DFT results

Crystal; Functional; Remark; Activation barrier from the separately adsorbed reactants [eV]
surface reaction NH2* + O* ⟶ NH* + OH* on the Ir(211) slab; rev-vdW-DF2; "this method missed its lab check; the barrier may be too low, as DFT didn't follow the whole path; a much lower path may exist"; 1.80